Calculated properties

* tetragonal CoLiSbO₄ (space group P4₁22, tetragonal): r2SCAN+U energy of formation -1.75 eV/atom
* orthorhombic Mn₃SiC (space group Cmcm, orthorhombic): r²SCAN volume 10.9 Å³/atom